DFT results

FeNi, (110) thin film, about 9 Å thick ({100} on the underlying cubic axes), with Al for the outermost Fe
functional: PW91
near-Fermi-level density of states (DOS, window half-width ≈ 0.2 eV): 0.791 states/eV per atom
maximum site-projected spin moment: 2.614 μB

Ru2NbTi (1 1 0) in Fm-3m, #225, 8.9 Å film
functional: GGA-PBE
remark: doubtful
near-Fermi-level density of states (DOS, window half-width ≈ 0.2 eV): 0.744 states/eV per atom

Ni3Fe2Mn in P2/m, #10
functional: DFT-LDA
near-Fermi-level density of states (DOS, window half-width ≈ 0.2 eV): 0.959 states/eV per atom
near-E_F spin polarization: 2.05 %
maximum site-projected spin moment: 2.673 μB

Hf2CN in Pmmn, #59
functional: GGA-PBE
near-Fermi-level density of states (DOS, window half-width ≈ 0.2 eV): 0.181 states/eV per atom

B2 RhY (1 1 0) in Pm-3m, #221, 9.6 Å film
functional: GGA-PBE
near-Fermi-level density of states (DOS, window half-width ≈ 0.2 eV): 0.648 states/eV per atom

GaIrLi2 in F-43m, #216
functional: GGA-PBE
near-Fermi-level density of states (DOS, window half-width ≈ 0.2 eV): 0.286 states/eV per atom
⟨v_F⟩: 8.413 10⁵ m/s

GaPdLi2 (1 1 0) in F-43m, #216, 6.4 Å film
functional: GGA-PBE
near-Fermi-level density of states (DOS, window half-width ≈ 0.2 eV): 0.498 states/eV per atom

WTaSi4 (0 1 0) in Cmmm, #65, 12.0 Å film
functional: GGA-PBEsol
near-Fermi-level density of states (DOS, window half-width ≈ 0.2 eV): 0.439 states/eV per atom

FeSe in P4/nmm, #129, atomically thin sheet, 3 layers
functional: vdW-DF-C09
remark: doubtful
near-Fermi-level density of states (DOS, window half-width ≈ 0.2 eV): 0.730 states/eV per atom

MoWSi4, (100) thin film, about 9 Å thick ({110} on the underlying tetragonal axes), with Ta for the outermost Mo
functional: GGA-PBE
near-Fermi-level density of states (DOS, window half-width ≈ 0.2 eV): 0.528 states/eV per atom

AuRuGe2 in Pmn21, #31
functional: GGA-PBEsol
near-Fermi-level density of states (DOS, window half-width ≈ 0.2 eV): 0.328 states/eV per atom

InBiAsSb (11-20) in R3m, #160, 8.2 Å film
functional: DFT-LDA
near-Fermi-level density of states (DOS, window half-width ≈ 0.2 eV): 0.377 states/eV per atom

Zr2Hf2CN3 in P-3m1, #164
functional: DFT-LDA
near-Fermi-level density of states (DOS, window half-width ≈ 0.2 eV): 0.273 states/eV per atom

orthorhombic NiGe in Pnma, (100) surface, 10.6 Å film
functional: GGA-PBE
near-Fermi-level density of states (DOS, window half-width ≈ 0.2 eV): 0.452 states/eV per atom

ZrHfH4 in C2/m, #12
functional: GGA-PBE
near-Fermi-level density of states (DOS, window half-width ≈ 0.2 eV): 0.197 states/eV per atom

rhombohedral Bi (0001), 15.5 Å film
functional: PBEsol+D3(BJ)
near-Fermi-level density of states (DOS, window half-width ≈ 0.2 eV): 0.150 states/eV per atom

CaAg in Cmcm, (001) surface, 18.3 Å film
functional: r²SCAN
near-Fermi-level density of states (DOS, window half-width ≈ 0.2 eV): 0.549 states/eV per atom

NiNbSi in P42/mmc, #131
functional: DFT-LDA
near-Fermi-level density of states (DOS, window half-width ≈ 0.2 eV): 1.043 states/eV per atom

SrBi3 in Pm-3m, (111) surface, 8.6 Å film
functional: vdW-DF-cx
near-Fermi-level density of states (DOS, window half-width ≈ 0.2 eV): 0.610 states/eV per atom

Hg2AsI in R3m, #160
functional: PBE+D3(BJ)
near-Fermi-level density of states (DOS, window half-width ≈ 0.2 eV): 0.084 states/eV per atom

beta-CuPd (1 1 0), 12.8 Å film
functional: WC
remark: doubtful
near-Fermi-level density of states (DOS, window half-width ≈ 0.2 eV): 0.752 states/eV per atom

hcp Pb
functional: GGA-PBEsol
near-Fermi-level density of states (DOS, window half-width ≈ 0.2 eV): 0.548 states/eV per atom
⟨v_F⟩: 10.42 10⁵ m/s

WMo3 in R-3m, (0001) surface, 5.5 Å film
functional: GGA-PBE
near-Fermi-level density of states (DOS, window half-width ≈ 0.2 eV): 1.106 states/eV per atom

PtBaSi3 (1 0 0) in I4mm, #107, 6.6 Å film
functional: r²SCAN
near-Fermi-level density of states (DOS, window half-width ≈ 0.2 eV): 0.449 states/eV per atom

PtCo (11-20) in R-3m, #166, 9.3 Å film
functional: rev-vdW-DF2
near-Fermi-level density of states (DOS, window half-width ≈ 0.2 eV): 1.232 states/eV per atom
near-E_F spin polarization: -61.82 %
maximum site-projected spin moment: 1.971 μB

A7 Sb (11-20), 13.1 Å film
functional: PBE+D4
remark: doubtful
near-Fermi-level density of states (DOS, window half-width ≈ 0.2 eV): 0.232 states/eV per atom

rock-salt HfC in Fm-3m, (001) surface, 7.0 Å film
functional: GGA-PBE
near-Fermi-level density of states (DOS, window half-width ≈ 0.2 eV): 0.165 states/eV per atom

Al12Mo (0 0 1) in Im-3, #204, 7.6 Å film
functional: DFT-LDA
near-Fermi-level density of states (DOS, window half-width ≈ 0.2 eV): 0.391 states/eV per atom

AlCu (1 1 0) in P4/mmm, #123, 10.3 Å film
functional: revPBE
near-Fermi-level density of states (DOS, window half-width ≈ 0.2 eV): 0.377 states/eV per atom

In3Mg (1 0 0) in I4/mmm, #139, 9.2 Å film
functional: PBE+D3(BJ)
near-Fermi-level density of states (DOS, window half-width ≈ 0.2 eV): 0.490 states/eV per atom

hcp Ag in P63/mmc, (10-10) surface, 7.4 Å film
functional: WC
near-Fermi-level density of states (DOS, window half-width ≈ 0.2 eV): 0.295 states/eV per atom

Al4P2S3 (11-20) in P-6m2, #187, 7.5 Å film
functional: GGA-PBE
near-Fermi-level density of states (DOS, window half-width ≈ 0.2 eV): 0.499 states/eV per atom